{"compound": "Hf at the Σ9 (114)[1-10] symmetric tilt grain boundary in bcc Mo", "system": "substituting for Mo 2.9 Å from the boundary plane, one solute atom per 0.84 nm²", "method": "r2SCAN", "remark": "this method missed its lab check", "segregation energy relative to a substitutional site in bulk Mo (negative = favorable segregation) [eV]": -0.02}